Calculated properties

PET-OMat-S (machine-learned potential) run on InAlSe2 (P4/mmm) finished: bulk modulus K = 45 GPa
MACE-MPA-0+D3(BJ) (machine-learned potential) run on Sr₂LuFeO₆ (Fm3̄m) finished: bulk modulus K = 128 GPa
MACE-MPA-0 (machine-learned potential) run on Sc₃TlO (Pm3̄m) finished: bulk modulus K = 96 GPa
SevenNet-l3i5 (machine-learned potential) run on Ba₂UCuS₆ (Fm3̄m) finished: bulk modulus K = 64 GPa
SevenNet-0 (machine-learned potential) run on MgZrRhIn (F4̄3m) finished: bulk modulus K = 124 GPa
rev-vdW-DF2 run on TlOBr (Pmmn), on the lattice of TlOCl finished: bulk modulus K = 55 GPa
DFT-PBEsol run on Rh4CoNiAl6 (C2/m) finished: bulk modulus K = 201 GPa
PET-OMat-S (machine-learned potential) run on LuCoAl₂ (Cmcm) finished: bulk modulus K = 96 GPa